LiRh (#187), -1% biaxial strain in the (0001) plane
functional: LDA
average volume per atom: 12.4 A^3/atom

Zr2PdNi (#123)
functional: r²SCAN
density of states within about 0.2 eV of the Fermi energy: 1.107 states/eV per atom
avg. Fermi velocity vF: 3.693 10⁵ m/s

ordered Sc0.5Al0.5N (#123), -1.2% biaxial strain in the (100) plane
functional: revPBE
energy relative to the unstrained structure: 4.734 meV/atom
mean in-plane normal stress in the tension-positive convention: -6.278 GPa

Sn3SSe2 (Immm)
functional: PET-OMat-S (machine-learned potential)
remark: without LO-TO splitting
maximum zone-center phonon frequency (no LO-TO splitting): 158 cm⁻¹

HfCo2Cu (#156), on the lattice of TiCo2Cu
functional: GGA-PBEsol
density of states within about 0.2 eV of the Fermi energy: 0.778 states/eV per atom
avg. Fermi velocity vF: 3.086 10⁵ m/s
spin polarization near EF: -37.81 %
maximum spin magnetic moment on a single atom: 1.559 μB

Mg4CdZnAs4 (#6)
functional: GGA-PBEsol
remark: without LO-TO splitting
maximum zone-center phonon frequency (no LO-TO splitting): 296 cm⁻¹

Ba2SnO4 (#139)
functional: GGA-PBE
crystallographic density Dx: 6.335 g cm⁻³
mean nearest-neighbour (NN) spacing: 2.263 angstrom
a-axis lattice constant: 4.224 angstrom
lattice parameter c: 13.44 angstrom
Sn-site bond length averaged over the 6 nearest neighbours: 2.106 angstrom
expt.: a = 4.14, c = 13.295 Å (K2MgF4 type); Ba2SnO4 (I4/mmm): density = 6.4 g/cm³ (nanostructure, experimental, nanocrystalline powder, hydrostatic in toluene)

W2Mo2S3Se5 (#156), -0.75% biaxial strain in the (0001) plane
functional: PET-OMat-S+D3(BJ) (machine-learned potential)
energy relative to the unstrained structure: 1.553 meV/atom
mean in-plane normal stress in the tension-positive convention: -1.785 GPa

Ba2ZrTiO6 (#123)
functional: B3LYP
calculated lowest direct band-gap energy E_dir: 3.745 eV

Ga2AlN3 (Cc)
functional: PBE+D3(BJ)
remark: doubtful: it includes the strain energy of another functional's geometry
energy relative to the ordered Imm2 structure: -0.090 meV/atom

HfZrSn2S8, two-dimensional (2D) nanosheet
functional: LDA
conduction band minimum below the vacuum level: 6.52 eV

PbWSe4 (#10)
functional: LDA
ΔHf: -0.24 eV per atom